Computed values

1. Pb4SnSeTe2S2 [Imm2]: PET-MAD-S 1.6 (machine-learned potential) (remark: doubtful: the cell and its end members may not have kept one structure) ΔH_mix relative to Pb4SnSeTe4 (Imm2) and Pb4SnSeS4 (Imm2) 37.89 meV atom⁻¹